DFT results

At the GFN1-xTB (tight binding) level, 4H-GeC (P63mc) (-2% biaxial strain in the (0001) plane) shows a minimum optical phonon frequency ω_min at the Γ point (imaginary modes negative) of 100.2 cm-1.